First-principles data

Compound	Symmetry	Case	Functional	Result
TaNb6Sn	Pm-3	-	r²SCAN	calculated VBM–CBM gap 0.00 eV
Co4Ni2Ir3	C2/m	-	r²SCAN	formation enthalpy 0.04 eV atom⁻¹
Sr3Pt3Al	Cmcm	-	r²SCAN	bare plasma frequency ωpl 2.92 eV; √⟨v_F²⟩ 4.24 ×10⁵ m/s; ρ·λ 26.7 ×10⁻¹⁶ Ω m²; minimum unscreened plasma frequency 2.01 eV; ħω_p (max) 3.61 eV; ρλ along the most favorable axis 20.1 ×10⁻¹⁶ Ω m²
K2MgPuS4	P2/m	-	HSE06	calculated smallest valence-to-conduction band separation at the same k-point 1.78 eV
Sr2CaRh4Sn3	P-4m2	119Sn Mössbauer spectrum	r²SCAN	average isomer shift relative to CaSnO3 or SnO2 1.73 mm/s
La6CS5	C2/m	-	r²SCAN	σ_abs/V for a small spherical nanoparticle in water at λ = 400–700 nm 18 μm²/μm³; σ_abs/V for a small spherical nanoparticle in water at λ = 700–1350 nm 28 μm²/μm³
Ru3Ir5	Cmmm	-	r²SCAN	mean atoms-in-molecules (AIM) charge on Ru 0.29 e; mean atoms-in-molecules (AIM) charge on Ir -0.18 e
Cu(HSeO3)2·2H2O	P21/c	-	r2SCAN+rVV10 shifted to the HSE06 gap	n∞ 1.75; high-frequency relative permittivity 3.05; refractive index at 589 nm 1.77; long-wavelength birefringence 0.096; optical anisotropy Δn (589 nm) 0.105; Abbe no. 38
Cs2CaYbAs2	P-4m2	-	r2SCAN+rVV10	mean atoms-in-molecules (AIM) charge on Cs 0.66 e; mean atoms-in-molecules (AIM) charge on Ca 1.37 e; mean atoms-in-molecules (AIM) charge on Yb 1.31 e; mean atoms-in-molecules (AIM) charge on As -2.00 e
TaRh2Pt	P4/mmm	-	r²SCAN	stiffness matrix element C11 444 GPa; stiffness matrix element C12 211 GPa; stiffness matrix element C13 215 GPa; stiffness matrix element C33 437 GPa; stiffness matrix element C44 183 GPa; stiffness matrix element C66 177 GPa
La6Mg2FeCo	R3m	-	r²SCAN	density 5.35 g/cm³
ScUTe3	Cmcm	-	r2SCAN+rVV10	Sc 3d PDOS per atom integrated over occupied states 1.7; occupied Sc 3d band center relative to the Fermi level -2.98 eV; U 6d PDOS per atom integrated over occupied states 2.2; U 5f PDOS per atom integrated over occupied states 3.2; occupied U 5f band center relative to the Fermi level -0.51 eV; Te 5s PDOS per atom integrated over occupied states 1.7
Ru3PdGa4	Pmmm	-	r²SCAN	Ru 4d PDOS at EF (states/eV/Ru atom) 0.57; Pd 4d PDOS at EF (states/eV/Pd atom) 0.096; Ga 4s PDOS at EF (states/eV/Ga atom) 0.024; Ga 4p PDOS at EF (states/eV/Ga atom) 0.11
Tl3PbI5	P212121	-	r2SCAN+rVV10	principal EFG component Vzz at the Pb site -10.2 ×10²¹ V/m²; (Vxx − Vyy)/Vzz at the Pb site 0.50
Rb2NaCrO4	P21	-	r2SCAN+U	electron effective mass mn* (density of states) 13 m_0; conduction band effective density of states Nc at 300 K 1.1e+21 cm⁻³; energy separation to the next conduction band of the same spin 0.00 eV; energy of the opposite-spin conduction band minimum above the CBM 0.82 eV; hole eff. mass 20 m_0; hole DOS effective mass 10 m_0
Ti3MoC3	Cmcm	-	r²SCAN	CIELAB lightness 75; CIELAB a* 1; b* (CIELAB color) 2; C*ab 3